According to HSE06 hybrid DFT, the β-NaS(11-20) surface (thickness t = 8.9 Å) has a theoretical minimum direct band gap of 2.571 eV. At the DFT (PBE) level, the CdHgSTe(11-20) surface (space group P3m1) (thickness t = 4.3 Å) shows an ionization potential of 5.44 eV. At the HSE06 hybrid DFT level, a (11-20)-oriented film of Y₂C (thickness ~7 Å, Ti replacing the outermost Y atoms) (remark: doubtful: this k-mesh is coarse for a metal) shows a vacuum work function of 2.99 eV. At the PET-MAD-S 1.6 (machine-learned potential) level, the wurtzite MgSe(10-10) surface (thickness t = 7.3 Å) shows a surface formation energy of 0.48 J m-2. According to r2SCAN+D4, an atomically thin sheet of InGaSe₂ (space group Pm) (2-layer stack) has a CBM depth below vacuum of 4.21 eV. According to HSE06 hybrid DFT, Sc4AlInN6 (space group Pm) has a theoretical electronic band gap of 1.99 eV. According to SevenNet-l3i5 (machine-learned potential), Ni₆In₂BiSb (space group Pmm2) has a Hill-averaged shear modulus G_H of 21.83 GPa, an isotropic Young's modulus in the Voigt–Reuss–Hill (VRH) scheme of 61.44 GPa, a VRH Poisson's ratio of 0.407, a longitudinal acoustic velocity (polycrystalline average) of 3.874 km/s, an aggregate shear-wave velocity V_S of 1.531 km/s and an elastic-constant Debye temperature T_D of 203.8 K. At the revPBE level, the point defect C_N (site 3 of 3) in Al₅GaN₆ (space group P31m) (16.7% C doping) shows a net spin magnetisation per cell of 1 Bohr magnetons and a largest atomic spin magnetic moment of 0.510 Bohr magnetons.